{"compound": "Pb18TiSnO22", "space_group": "I4, no. 79", "system": "without spin polarization", "method": "HSE06+D3", "computed bandgap [eV]": 2.42}
{"compound": "monazite-type samarium orthophosphate", "method": "HSE", "remark": "4f levels left out", "computed bandgap [eV]": 7.59}
{"compound": "NaAg3HfS4", "space_group": "P-43m, no. 215", "method": "HSE", "computed bandgap [eV]": 2.36}
{"compound": "Pb2Zr3S8", "space_group": "C2/m, no. 12", "method": "G0W0 with spin-orbit coupling", "computed bandgap [eV]": 1.92}